1. LuCaLiF6 (space group P3, trigonal), +1.6% [1-100] uniaxial strain, lateral dimensions fixed: DFT-PBEsol energy difference ΔE with respect to the unstrained lattice 0.547 meV per atom, uniaxial stress σ (positive in tension) 1.919 GPa
2. Al4Se4TeS (space group Pmm2, orthorhombic), -3% biaxial strain parallel to (100): evGW@r2SCAN calculated bandgap energy 3.83 eV